hybrid DFT (HSE06) run on AgCNO (space group R-3, #148), substitutional As impurity at the N site, 1/12 substitution finished: lattice parameter a = 16.12 Å, c-axis lattice parameter = 5.787 Å, mean dopant–neighbour distance over the 2 closest atoms = 1.698 Å, volumetric strain based on volume per atom = 2.168 %
DFT (PBEsol) run on Ca2Pb3SnSr2Te8 (space group C2/m, #12) finished: conduction-band effective mass = 0.18 mₑ
DFT-LDA run on Au2Ba2Sn (space group Immm, #71), (100) slab, 9.5 Å thick film finished: WF = 2.58 eV
MACE-MPA-0 (machine-learned potential) run on B2Al8P2Sb7As (space group Pm) finished: Voigt–Reuss–Hill shear modulus = 27.57 GPa, Hill-averaged Young's modulus = 72.51 GPa, frequency of the highest optical mode at Γ in the computed cell = 452.7 cm-1, BAl4PSb4–BAl4PAs4 mixing energy (R3m endmembers as reference) = -6.507 meV/atom, ν_VRH = 0.315, Vickers hardness predicted by an empirical model = 4.163 GPa
DFT (r2SCAN) run on Br4Fr3K (space group Cmmm, #65) finished: mean atomic volume = 48.0 Å³/atom
MS1 run on Nb7O9Sr (space group P4/mmm, #123) finished: electronic DOS in a window of about ±0.4 eV centered on the Fermi energy = 0.253 states/eV per atom
hybrid DFT (HSE06) run on IrP2 (space group P21/c), Ni substituting for Ir, 1 in 12 finished: calculated widest DOS gap near the Fermi level EF = 0.430 eV, calculated HOMO-LUMO gap = 0.000 eV [expt.: undoped IrP2 (arsenopyrite, P21/c): optical gap 1.1 eV (single crystal, 295 K, contains 0.24 wt% Sn and 0.006 wt% Cu, optical absorption)]
HLE17 run on Ga7LaZn5 (space group C2, #5) (remark: doubtful) finished: electronic DOS in a window of about ±0.4 eV centered on the Fermi energy = 0.458 states/eV per atom
r²SCAN+SOC run on MgPtSc (space group P31m, #157), substitutional Ag impurity at the Mg site, 1/9 substitution (remark: doubtful: it includes the strain energy of another functional's geometry) finished: energy of substitution = 0.59 eV
r²SCAN+rVV10 run on Tl2ReCl2Br4 (space group C2/m), (110) surface, 23.0 Å film (remark: not the ground state) finished: magnetization M = 0.33 μ_B/atom
DFT (r2SCAN) run on Ruddlesden-Popper Ba2O4Sn finished: formation enthalpy = -2.65 eV per atom
hybrid DFT (HSE06) run on BiC2Sb3Y8 (space group Amm2, #38) finished: electronic DOS in a window of about ±0.4 eV centered on the Fermi energy = 0.612 states/eV per atom